Task: estimate the RPBE result for Sn8AuPd (C222) (+3.38% shear strain between [001] and [100]) (remark: doubtful).
Answer: density of states within about 0.2 eV of the Fermi level 0.432 states/eV per atom

Q: What does PBE give for SnAuNi2 (Cmcm) (-2.4% uniaxial strain along [100])?
A: The density of states within about 0.2 eV of the Fermi level is 0.549 states/eV per atom.

Q: What does PBEsol+SOC give for SnAs (Fm-3m) (on the lattice of SnP)?
A: The density of states within about 0.2 eV of the Fermi level is 0.296 states/eV per atom and the mean Fermi velocity is 15.56 10⁵ m/s.

Q: What does r2SCAN give for Ni2Sc2N3Cl3 (P-6m2) (remark: doubtful)?
A: The density of states within about 0.2 eV of the Fermi level is 0.213 states/eV per atom and the spin polarisation near the Fermi level is -10.46 %.

Q: What does TPSS give for Ir3LaSi2 (P6/mmm) (at 5 GPa)?
A: The density of states within about 0.2 eV of the Fermi level is 0.238 states/eV per atom.

Task: estimate the LDA result for Rh2TiZn (Fm-3m) (remark: doubtful).
Answer: density of states within about 0.2 eV of the Fermi level 0.145 states/eV per atom

Task: estimate the r2SCAN result for Sn2Cu3Ni3 (Pm) (+1.5% shear strain between [010] and [001]).
Answer: density of states within about 0.2 eV of the Fermi level 0.458 states/eV per atom, energy relative to the unstrained cell 0.531 meV/atom and shear stress 0.875 GPa

Q: What does PBEsol give for FeSnH2 (Cmmm)?
A: The density of states within about 0.2 eV of the Fermi level is 0.694 states/eV per atom, the spin polarisation near the Fermi level is -54.50 % and the largest spin moment on one atom is 2.034 μB.

Task: estimate the rSCAN result for Hf2TiIrSi4 (Pm) (-2.25% uniaxial strain along [010], other dimensions held).
Answer: density of states within about 0.2 eV of the Fermi level 0.385 states/eV per atom

Task: estimate the revTPSS result for ThCr2Si2-type BaPd2As2 (I4/mmm).
Answer: density of states within about 0.2 eV of the Fermi level 0.454 states/eV per atom

Q: What does LDA give for B2 AlNi (Pm-3m) (-0.8% biaxial strain in the (111) plane)?
A: The density of states within about 0.2 eV of the Fermi level is 0.389 states/eV per atom, the mean Fermi velocity is 7.664 10⁵ m/s, the energy relative to the unstrained cell is 1.978 meV/atom and the mean in-plane stress, positive in tension is -3.344 GPa.

Q: What does LDA give for Cd2SnS3 (I4/mmm) (remark: doubtful)?
A: The density of states within about 0.2 eV of the Fermi level is 0.134 states/eV per atom.

Q: What does MS2 give for ordered Sn0.5Ge0.5Pb2 (P3m1) (at 1.5 GPa)?
A: The density of states within about 0.2 eV of the Fermi level is 0.205 states/eV per atom.

Task: estimate the SCAN result for CoNiSi2 (P4/mmm).
Answer: density of states within about 0.2 eV of the Fermi level 0.470 states/eV per atom

Task: estimate the r2SCAN result for Sn7C (Cm).
Answer: density of states within about 0.2 eV of the Fermi level 0.245 states/eV per atom

Q: What does r2SCAN give for W2TiB6 (R-3m) (on the lattice of TiMn2B6)?
A: The density of states within about 0.2 eV of the Fermi level is 0.371 states/eV per atom.

Q: What does r2SCAN give for NaLiPd6 (C2/m)?
A: The density of states within about 0.2 eV of the Fermi level is 1.075 states/eV per atom.

Q: What does GFN1-xTB (tight binding) give for Si2CGe (P-4m2) (-1% biaxial strain in the (001) plane)?
A: The density of states within about 0.2 eV of the Fermi level is 0.122 states/eV per atom, the energy relative to the unstrained cell is 2.252 meV/atom and the mean in-plane stress, positive in tension is -2.094 GPa.

Q: What does PBEsol give for CrB-type NiB (+0.75% uniaxial strain along [001])?
A: The density of states within about 0.2 eV of the Fermi level is 0.282 states/eV per atom, the mean Fermi velocity is 4.842 10⁵ m/s, the energy relative to the unstrained cell is 0.371 meV/atom and the uniaxial stress, positive in tension is 2.088 GPa.

Q: What does PBEsol give for Mo2TaZr2Hf (Imm2) (-1.5% biaxial strain in the (001) plane)?
A: The density of states within about 0.2 eV of the Fermi level is 1.039 states/eV per atom, the energy relative to the unstrained cell is 5.337 meV/atom and the mean in-plane stress, positive in tension is -3.059 GPa.

Task: estimate the PBEsol result for NbHfC2 (P4/mmm).
Answer: density of states within about 0.2 eV of the Fermi level 0.297 states/eV per atom, mean Fermi velocity 7.111 10⁵ m/s, shear modulus (Hill average) 208.3 GPa, Young's modulus (Hill average) 503.6 GPa, elastic constant C11 553.5 GPa and elastic constant C12 194.2 GPa

Q: What does PBE give for FeVB8 (P2/m)?
A: The density of states within about 0.2 eV of the Fermi level is 0.257 states/eV per atom, the spin polarisation near the Fermi level is -28.67 % and the largest spin moment on one atom is 0.260 μB.

Task: estimate the PBE result for Ru2P (Fm-3m).
Answer: density of states within about 0.2 eV of the Fermi level 1.288 states/eV per atom and mean Fermi velocity 4.762 10⁵ m/s

Q: What does PBE give for In4AuPt (R-3m) (+1.5% biaxial strain in the (0001) plane)?
A: The density of states within about 0.2 eV of the Fermi level is 0.354 states/eV per atom, the energy relative to the unstrained cell is 3.026 meV/atom and the mean in-plane stress, positive in tension is 1.422 GPa.

Q: What does LDA give for TiIn2MnO6 (P-6m2) (-3% uniaxial strain along [11-20], other dimensions held) (remark: doubtful: the average over energy may be far from the value at the Fermi level itself, and can even change the other way)?
A: The density of states within about 0.2 eV of the Fermi level is 0.341 states/eV per atom and the spin polarisation near the Fermi level is -21.72 %.

Q: What does PBEsol give for Ni3Co3Sb2 (P4mm) (+1% uniaxial strain along [100])?
A: The density of states within about 0.2 eV of the Fermi level is 0.757 states/eV per atom, the spin polarisation near the Fermi level is -22.63 %, the largest spin moment on one atom is 0.555 μB, the energy relative to the unstrained cell is 0.848 meV/atom and the uniaxial stress, positive in tension is 2.218 GPa.

Task: estimate the PBEsol result for TiSi (Cmmm) (-1.5% biaxial strain in the (001) plane).
Answer: density of states within about 0.2 eV of the Fermi level 0.520 states/eV per atom, energy relative to the unstrained cell 3.883 meV/atom and mean in-plane stress, positive in tension -3.191 GPa

Task: estimate the optB88-vdW result for hcp Ta (P63/mmc).
Answer: density of states within about 0.2 eV of the Fermi level 1.315 states/eV per atom

Q: What does revPBE give for SnZnHf4 (C2/m) (-1.5% biaxial strain in the (001) plane)?
A: The density of states within about 0.2 eV of the Fermi level is 0.464 states/eV per atom, the energy relative to the unstrained cell is 4.662 meV/atom and the mean in-plane stress, positive in tension is -2.212 GPa.

Task: estimate the rev-vdW-DF2 result for SnMnS3 (R3m).
Answer: density of states within about 0.2 eV of the Fermi level 0.410 states/eV per atom, spin polarisation near the Fermi level -64.64 % and largest spin moment on one atom 2.843 μB

Task: estimate the BLYP result for GaPb2BiO6 (Fm-3m) (on the lattice of ScPb2BiO6) (remark: doubtful).
Answer: density of states within about 0.2 eV of the Fermi level 0.165 states/eV per atom

Task: estimate the PBEsol result for NiAs-type MoN (+6.75% shear strain between [1-100] and [11-20]).
Answer: density of states within about 0.2 eV of the Fermi level 0.492 states/eV per atom, mean Fermi velocity 6.737 10⁵ m/s, energy relative to the unstrained cell 29.17 meV/atom and shear stress 13.76 GPa